Simulation summary

* ordered Sn₀.₅Ge₀.₅Te [R3m, no. 160], temperature: 600, bands: hse06, carriers: holes, doping: 19: AMSET without the carriers' screening of phonons (r2SCAN's bands fitted to HSE06's, with spin-orbit coupling) share of polar phonons in the pure crystal's scattering of holes at 600 K 73 %, rate at which polar phonons scatter holes in the pure crystal at 600 K 42.3 per ps, conductivity with 10¹⁹ holes per cm³ at 600 K by AMSET 221 S/cm, Seebeck coefficient with 10¹⁹ holes per cm³ at 600 K by AMSET 288 μV/K
* spinel CdAl₂O₄, temperature: 600, carriers: holes, doping: 19: DFT (r2SCAN) share of polar phonons in the pure crystal's scattering of holes at 600 K 76 %, rate at which polar phonons scatter holes in the pure crystal at 600 K 235.2 per ps, holes' deformation potential 0.4 eV, electronic permittivity, as AMSET was given it 3.4, static permittivity, as AMSET was given it 9.2, polar phonon's effective energy 84 meV